At the r2SCAN+U shifted to the HSE06 gap level, orthorhombic Cu2FeOCl2 (space group Cmc2_1) shows a n∞ of 2.06, an optical dielectric constant of 4.25, a refractive index at a wavelength of 589 nm of 2.15, a static electronic birefringence of 0.036, a birefringence at 589 nm of 0.046 and a threshold energy for direct absorption of 1 per micrometer of 2.87 eV. At the r2SCAN shifted to the HSE06 gap level, Li2Mg2Si4O11 (space group P-1) shows a n∞ of 1.59, an optical dielectric constant of 2.53, a refractive index at a wavelength of 589 nm of 1.60, a static electronic birefringence of 0.013, a birefringence at 589 nm of 0.013 and an Abbe number of 80. According to r2SCAN+rVV10 shifted to the HSE06 gap, monoclinic KIn2UCl8 (space group P2/m) has a n∞ of 2.15, an optical dielectric constant of 4.61, a refractive index at a wavelength of 589 nm of 1.88, a static electronic birefringence of 0.429, a birefringence at 589 nm of 0.334 and a threshold energy for direct absorption of 1 per micrometer of 1.15 eV. According to r2SCAN shifted to the HSE06 gap, NdHo3S6 (space group P21/m) has a n∞ of 2.50, an optical dielectric constant of 6.24, a refractive index at a wavelength of 589 nm of 2.67, a static electronic birefringence of 0.025, a birefringence at 589 nm of 0.037 and a threshold energy for direct absorption of 1 per micrometer of 2.47 eV. At the r2SCAN shifted to the HSE06 gap level, monoclinic CuNb13O33 (space group C2/m) shows a n∞ of 2.18, an optical dielectric constant of 4.76, a refractive index at a wavelength of 589 nm of 2.30, a static electronic birefringence of 0.080, a birefringence at 589 nm of 0.148 and a threshold energy for direct absorption of 1 per micrometer of 2.38 eV. At the r2SCAN shifted to the HSE06 gap level, rhombohedral Mg2InUS6 (space group R3) shows a n∞ of 2.50, an optical dielectric constant of 6.23, a refractive index at a wavelength of 589 nm of 2.67, a static electronic birefringence of 0.014, a birefringence at 589 nm of 0.024 and a threshold energy for direct absorption of 1 per micrometer of 3.03 eV. According to r2SCAN+rVV10 shifted to the HSE06 gap, monoclinic Ba6RhP2Cl3 (space group C2/m) has a n∞ of 2.58, an optical dielectric constant of 6.66, a refractive index at a wavelength of 589 nm of 3.60, a static electronic birefringence of 0.105, a birefringence at 589 nm of 0.586 and a threshold energy for direct absorption of 1 per micrometer of 2.05 eV. According to r2SCAN+U shifted to the HSE06 gap, monoclinic Zn3Mn6O16 (space group P2_1) has a n∞ of 2.78, an optical dielectric constant of 7.72, a refractive index at a wavelength of 589 nm of 1.40, a static electronic birefringence of 0.194, a birefringence at 589 nm of 0.455 and a threshold energy for direct absorption of 1 per micrometer of 1.49 eV. According to r2SCAN+rVV10 shifted to the HSE06 gap, triclinic C15H9BrN2O (space group P-1) has a n∞ of 1.94, an optical dielectric constant of 3.75, a refractive index at a wavelength of 589 nm of 2.08, a static electronic birefringence of 0.768, a birefringence at 589 nm of 1.019 and a threshold energy for direct absorption of 1 per micrometer of 2.98 eV. At the r2SCAN shifted to the HSE06 gap + spin-orbit coupling level, orthorhombic Bi2CuSbS5 (space group Cmc2_1) shows a n∞ of 3.69, an optical dielectric constant of 13.6, a refractive index at a wavelength of 589 nm of 4.28, a static electronic birefringence of 0.502, a birefringence at 589 nm of 0.498 and a threshold energy for direct absorption of 1 per micrometer of 1.03 eV. According to r2SCAN shifted to the HSE06 gap, hexagonal NaBaPtH3 (space group P6_3/mmc) has a n∞ of 2.44, an optical dielectric constant of 5.93, a refractive index at a wavelength of 589 nm of 2.72, a static electronic birefringence of 0.123, a birefringence at 589 nm of 0.101 and a threshold energy for direct absorption of 1 per micrometer of 2.57 eV. According to r2SCAN shifted to the HSE06 gap, orthorhombic TbB3O6 (space group Pbcn) has a n∞ of 1.72, an optical dielectric constant of 2.95, a refractive index at a wavelength of 589 nm of 1.73, a static electronic birefringence of 0.030, a birefringence at 589 nm of 0.031 and an Abbe number of 75. At the r2SCAN+rVV10 shifted to the HSE06 gap level, monoclinic Sr3Pm2UP6 (space group C2/m) shows a n∞ of 3.37, an optical dielectric constant of 11.4, a refractive index at a wavelength of 589 nm of 3.85, a static electronic birefringence of 0.258, a birefringence at 589 nm of 0.997 and a threshold energy for direct absorption of 1 per micrometer of 1.30 eV. According to r2SCAN+rVV10 shifted to the HSE06 gap, tetragonal LaPuO2I2 (space group P4mm) has a n∞ of 2.06, an optical dielectric constant of 4.23, a refractive index at a wavelength of 589 nm of 2.11, a static electronic birefringence of 0.091, a birefringence at 589 nm of 0.113 and an Abbe number of 22. According to r2SCAN+rVV10 shifted to the HSE06 gap, triclinic C6H16Cl4N2O4Pd (space group P-1) has a n∞ of 1.67, an optical dielectric constant of 2.78, a refractive index at a wavelength of 589 nm of 1.70, a static electronic birefringence of 0.181, a birefringence at 589 nm of 0.201 and an Abbe number of 33. At the r2SCAN shifted to the HSE06 gap level, cubic Sr2Ta2O7 (space group Fd-3m) shows a n∞ of 2.04, an optical dielectric constant of 4.18, a refractive index at a wavelength of 589 nm of 2.10, an Abbe number of 28, a threshold energy for direct absorption of 1 per micrometer of 3.74 eV and a calculated blueshift of the absorption onset from the bandgap of 0.66 eV. At the r2SCAN+rVV10 shifted to the HSE06 gap level, tetragonal MnTl2SiPo4 (space group I-42m) shows a n∞ of 3.80, an optical dielectric constant of 14.4, a refractive index at a wavelength of 589 nm of 4.50, a static electronic birefringence of 0.028, a birefringence at 589 nm of 0.384 and a threshold energy for direct absorption of 1 per micrometer of 0.99 eV. At the r2SCAN+rVV10 shifted to the HSE06 gap level, monoclinic C10H4N4S4 (space group P2_1/c) shows a n∞ of 2.22, an optical dielectric constant of 4.93, a refractive index at a wavelength of 589 nm of 2.79, a static electronic birefringence of 0.331, a birefringence at 589 nm of 1.077 and a threshold energy for direct absorption of 1 per micrometer of 2.21 eV. At the r2SCAN shifted to the HSE06 gap level, tetragonal Cu2CmO4 (space group I4_1/a) shows a n∞ of 2.73, an optical dielectric constant of 7.43, a refractive index at a wavelength of 589 nm of 3.49, a static electronic birefringence of 0.669, a birefringence at 589 nm of 1.177 and a threshold energy for direct absorption of 1 per micrometer of 1.81 eV. At the r2SCAN+rVV10 shifted to the HSE06 gap level, monoclinic Cs2Pu2ZrS6 (space group C2/m) shows a n∞ of 2.26, an optical dielectric constant of 5.09, a refractive index at a wavelength of 589 nm of 2.46, a static electronic birefringence of 0.284, a birefringence at 589 nm of 0.484 and a threshold energy for direct absorption of 1 per micrometer of 2.32 eV. According to r2SCAN shifted to the HSE06 gap, CuCd2(PO4)2 (space group P-1) has a n∞ of 1.71, an optical dielectric constant of 2.92, a refractive index at a wavelength of 589 nm of 1.73, a static electronic birefringence of 0.097, a birefringence at 589 nm of 0.111 and an Abbe number of 46. At the r2SCAN shifted to the HSE06 gap level, tetragonal Ti3Ni4Bi4 (space group I-42m) shows a n∞ of 4.70, an optical dielectric constant of 22.1, a refractive index at a wavelength of 589 nm of 4.22, a static electronic birefringence of 0.066, a birefringence at 589 nm of 0.253 and a threshold energy for direct absorption of 1 per micrometer of 1.20 eV. According to r2SCAN shifted to the HSE06 gap, monoclinic Hf3SnO8 (space group P2) has a n∞ of 2.00, an optical dielectric constant of 4.01, a refractive index at a wavelength of 589 nm of 2.04, a static electronic birefringence of 0.058, a birefringence at 589 nm of 0.061 and an Abbe number of 46. At the r2SCAN shifted to the HSE06 gap level, triclinic Na2TiV2Se6 (space group P-1) shows a n∞ of 3.76, an optical dielectric constant of 14.2, a refractive index at a wavelength of 589 nm of 2.63, a static electronic birefringence of 1.824, a birefringence at 589 nm of 0.467 and a threshold energy for direct absorption of 1 per micrometer of 0.70 eV. According to r2SCAN shifted to the HSE06 gap, orthorhombic SnWO4 (space group Cmmm) has a n∞ of 2.51, an optical dielectric constant of 6.28, a refractive index at a wavelength of 589 nm of 2.72, a static electronic birefringence of 0.705, a birefringence at 589 nm of 1.121 and a threshold energy for direct absorption of 1 per micrometer of 1.58 eV. At the r2SCAN+U shifted to the HSE06 gap level, orthorhombic MgFeCrO4 (space group Imma) shows a n∞ of 2.03, an optical dielectric constant of 4.12, a refractive index at a wavelength of 589 nm of 2.10, a static electronic birefringence of 0.016, a birefringence at 589 nm of 0.026 and a threshold energy for direct absorption of 1 per micrometer of 3.06 eV. At the r2SCAN+U shifted to the HSE06 gap level, orthorhombic Fe6OF11 (space group Amm2) shows a n∞ of 1.65, an optical dielectric constant of 2.73, a refractive index at a wavelength of 589 nm of 1.71, a static electronic birefringence of 0.099, a birefringence at 589 nm of 0.147 and a threshold energy for direct absorption of 1 per micrometer of 2.75 eV. At the r2SCAN shifted to the HSE06 gap level, tetragonal Ba2NF (space group I4_1/amd) shows a n∞ of 2.34, an optical dielectric constant of 5.46, a refractive index at a wavelength of 589 nm of 2.42, a static electronic birefringence of 0.115, a birefringence at 589 nm of 0.323 and a threshold energy for direct absorption of 1 per micrometer of 1.22 eV. At the r2SCAN+U shifted to the HSE06 gap level, FeCr2TiO6 (space group P1) shows a n∞ of 2.36, an optical dielectric constant of 5.56, a refractive index at a wavelength of 589 nm of 2.55, a static electronic birefringence of 0.077, a birefringence at 589 nm of 0.197 and a threshold energy for direct absorption of 1 per micrometer of 2.23 eV. According to r2SCAN shifted to the HSE06 gap, CrN2 (space group P-6m2) has a n∞ of 4.54, an optical dielectric constant of 20.6, a refractive index at a wavelength of 589 nm of 5.21, a static electronic birefringence of 0.099, a birefringence at 589 nm of 0.774 and a threshold energy for direct absorption of 1 per micrometer of 0.97 eV. According to r2SCAN shifted to the HSE06 gap, LiCaTa2O6F (space group Imma) has a n∞ of 1.95, an optical dielectric constant of 3.82, a refractive index at a wavelength of 589 nm of 2.00, a static electronic birefringence of 0.044, a birefringence at 589 nm of 0.050 and an Abbe number of 32. At the r2SCAN shifted to the HSE06 gap level, orthorhombic KGaH4 (space group Pnma) shows a n∞ of 1.65, an optical dielectric constant of 2.73, a refractive index at a wavelength of 589 nm of 1.68, a static electronic birefringence of 0.005, a birefringence at 589 nm of 0.006 and an Abbe number of 31.